Q: What does revPBE give for AlN (P63/mmc) (initial structure: NiAs type) (remark: doubtful: it includes the strain energy of another functional's geometry)?
A: The energy difference ΔE with respect to the wurtzite phase is 338.9 meV/atom.